First-principles data

* trigonal ZnHgS2 in #156: rev-vdW-DF2 (remark: doubtful: the gap is so narrow that the bands may be inverted) hole mass (harmonic mean over directions) 0.124 m_e
* monoclinic InSc5N6 in #10, +2% uniaxial deformation along [010]: PW91 hole mass (harmonic mean over directions) 0.453 m_e
* monoclinic SnSi3O8 in #12, biaxially strained by +1% in the (100) plane: GLLB-SC hole mass (harmonic mean over directions) 1.575 m_e
* Hf4Zr2SiGeO16 in P-4m2: PBE hole mass (harmonic mean over directions) 3.217 m_e
* tetragonal SnHf2SiO8 in #119, biaxially strained by -3% in the (001) plane: LDA hole mass (harmonic mean over directions) 1.323 m_e, energy relative to the unstrained cell 27.40 meV/atom, mean in-plane stress, positive in tension -13.14 GPa
* rhombohedral ScGa3O6 in #155: PBEsol (remark: doubtful) hole mass (harmonic mean over directions) 3.008 m_e
* trigonal GaYN2 in #156: PBEsol (remark: doubtful) hole mass (harmonic mean over directions) 1.691 m_e
* orthorhombic Sn2SSe in #38, biaxially strained by -0.5% in the (001) plane: rev-vdW-DF2 (remark: doubtful: the gap is so narrow that the bands may be inverted) hole mass (harmonic mean over directions) 0.114 m_e